First-principles data

Calculations on monoclinic Cd1 O1 S1 Zn1 in Cc, no. 9 with HSE06 yield a mean distance from Cd to its 2 nearest neighbours of 2.222 Å and a mean distance from Zn to its 2 nearest neighbours of 1.989 Å.

Calculations on SrSc2O4 in Ama2 (+1% biaxial strain in the (010) plane, other dimensions held) with HSE06+BSE yield a refractive index at 589 nm with excitons of 1.943.

With r2SCAN+D3(BJ)-ATM, we obtain for tetragonal Ag2 Li1 Pd1 Zr8 in I4/mmm, no. 139 a volume of 20.6 Å³ per atom.

Calculations on CdPbF6 in R-3 (+3% biaxial strain in the (0001) plane) with r²SCAN (remark: doubtful) yield a lattice constant a of 5.471 Å and a strain normal to the (0001) plane of -2.229 %.